DFT results

Crystal  Space group  Case  Method  Remark  Result  experimental value
MnFePdNi  Cm  -  PBEsol  -  lattice parameter a 4.472 Å; unit cell dimension b 2.565 Å; c-axis lattice parameter 8.326 Å  -
Ni4AuS8  F-43m  neutral S vacancy defect (3-fold site), 26-atom cell, chemical potentials of the pure elements  r2SCAN+rVV10  -  E_f 1.05 eV  -
YHBrI  P63mc  -  r2SCAN+D3(BJ)  -  hole effective mass (harmonic mean over directions) 0.930 m_e  -
ScPt4Al3  R-3m  -  MACE-MPA-0 (machine-learned potential)  -  volume 15.7 A^3/atom  -
Sn5PbO8  P-1  -  HSE06  -  theoretical band-gap energy 1.97 eV  -
RbAu2AsS4  I222  -  TPSS  doubtful: it includes the strain energy of another functional's geometry  E_f -0.30 eV per atom  -
NaSrGaF6  P312  neutral O interstitial, 27-atom cell, chemical potentials of the pure elements  HSE06  -  E_f 2.62 eV  -
K2Sr2STe2  Immm  -  PET-MAD-S 1.6 (machine-learned potential)  -  Debye temperature Θ_D from the average sound velocity 183.9 K  -
(010) TaW3 surface  Immm  d_slab = 4.5 Å  HISS  -  theoretical band-gap energy 0.00 eV  -
PtPd3Al3Ge  R3  neutral O interstitial, 32-atom cell, chemical potentials of the pure elements  r²SCAN  -  E_f -1.03 eV  -
Pt7Au2  P-31m  -  WC  -  D(E) averaged from about 0.2 eV below to about 0.2 eV above E_F 1.371 states/eV per atom  -
CaPt2ZnSi  P4/nmm  neutral Zn vacancy defect, calculated in a cell of 30 atoms  r²SCAN  -  average nearest-neighbor outward relaxation at the defect site 0.007 Å; largest host-atom relaxation distance 0.061 Å  -
Ge5SnSiC  Cm  -  PBEsol  -  D(E) averaged from about 0.4 eV below to about 0.4 eV above E_F 0.179 states/eV per atom; formation energy referenced to the Cmm2 phases of Ge5Si2C and Ge5Sn2C 12.43 meV/atom  -
Ba2ZrS2Te2  I4/mmm  neutral Te self-interstitial, calculated in a cell of 35 atoms  MS1  -  theoretical largest gap near E_F 0.447 eV; theoretical energy gap between occupied and unoccupied states 0.447 eV  -
B1 strontium oxide  -  Sr-site vanadium, sublattice concentration 1/16  HSE06  doubtful  theoretical largest gap near E_F 2.622 eV  undoped SrO (Fm-3m): band gap = 6.0 eV
Al4InAs2Sb3  Cm  -  HSE06  doubtful: it includes the strain energy of another functional's geometry  formation energy referenced to the Cm phases of In5As2Sb3 and Al5As2Sb3 3.924 meV/atom  -